We ran r2SCAN ΔSCF on r2SCAN+rVV10 geometries on a Cl atom (bonded to Si of the surface) of reacted SiH2Cl2 (split into ClH2Si (on N and Si) and Cl (on Si)) on bare β-Si3N4(0001) (coverage 0.67 per nm²) (remark: its lab check passed, but had no case like this; the surface is metastable, as it has a lower form; other products may be lower) and found that its core-level Cl 2p3/2 binding energy (from the vacuum level of the adsorbate-free surface, calibrated to one measured line) is 205.15 eV.
We ran r2SCAN-D4//ωB97X-D3(BJ) on the gas-phase reaction SiCl3(CH2CH2CH3) + Si(OH)(NH2)3 → Si(NH2)3(OSiCl2(CH2CH2CH3)) + HCl (second reactant: a molecular model of a silanol on nitride; surface modeled: silicon nitride) (remark: not checked against measurements; part of the path wasn't followed, so the barrier may be higher) and found that its activation enthalpy at 298 K (from separated reactants, singlet path) is 34.1 kJ/mol.
We ran scalar-relativistic ωB97M-V on the Zr–Cs pair (neutral atoms, isolated) (energy: CM frame, scattering: classical, potential: repulsive part, state: lowest found) (remark: not checked against measurements) and found that its momentum-transfer cross section (at 100 eV) is 5.96 Å², its momentum-transfer cross section (at 300 eV) is 3.65 Å², its momentum-transfer cross section (at 1000 eV) is 1.94 Å² and its momentum-transfer cross section (at 3000 eV) is 1.04 Å².
When the reaction OH* + Si(OH)(OtBu)3 → C12H27O4Si* + H2O (Si(OH)(OtBu)3 = tris(tert-butoxy)(hydroxy)silane) on amorphous SiO2 surface with an OH density of 4.1 nm⁻² (in-plane cell area 1.45 nm²) is calculated with optB88-vdW//r2SCAN+rVV10 (remark: r2SCAN+rVV10 missed its lab check on barriers; one patch of a glass that a learned potential made; the slab has a lower form), the activation barrier (from the adsorbed state) is 1.53 eV and the transition-state energy (relative to the separated reactants) is -0.34 eV.
We ran HSE06 on r2SCAN geometries on a Zn atom (bonded to 4 O; 3.61 Å from the defect) at an O vacancy holding one H (charge -1; as H on metal; the missing O was bonded to 1 In, 1 Ga and 2 Zn; nearest metals Zn at 1.7 Å, Zn at 1.8 Å, Ga at 1.8 Å, In at 2.6 Å and Zn at 3.3 Å) in amorphous InGaZnO4 (cooled at 270 K/ps) (remark: such values missed their lab check; a learned potential made the glass; it may ionize in a larger cell; metals trap two of the electrons, and in HSE06 such forms are almost never as stable as charge +1) and found that its quadrupole coupling C_Q of ⁶⁷Zn is 19.6 MHz.
We ran HISS on V_O + 2 F near the a-HfO2/a-InGaZnO4 interface (at a depth of 6.3 Å in amorphous InGaZnO4 from interface 1) (remark: one site in one model; a nearby site is lower; a lower state of another sort isn't counted; a lower structure may be missing; not checked against measurements) and found that its binding energy (positive if bound) relative to 2 free F atoms (Fermi level at the VBM of amorphous InGaZnO4) is 3.11 eV and its binding energy (positive if bound) relative to 2 free F atoms (Fermi level at mid-gap of amorphous InGaZnO4) is 6.67 eV.
When a single Sn adatom on bare θ-TaN(0001), ending in Ta (unreacted with the surface) is calculated with r2SCAN+rVV10 (remark: this method missed its lab check; the program warned about an electronic state; the slab's magnetism may be an artefact), the binding energy against the free atom (positive if bound) is 4.74 eV.
We ran HSE on B_Al in MgAl2O4 spinel in Fd-3m, no. 227 (remark: the host's gap may be too narrow) and found that its transition level above valence band (+1/0) is 1.12 eV, its transition level below conduction band (+1/0) is 6.07 eV, its transition level above valence band (0/-2) is 6.86 eV and its transition level below conduction band (0/-2) is 0.32 eV.